Simulation summary

LaCl2I (P21/m)
functional: DSH
calculated band gap: 5.0 eV

tetragonal Hf2AuIn (I4/mmm)
functional: TPSS
density of states within about 0.4 eV of the Fermi level: 0.851 states/eV per atom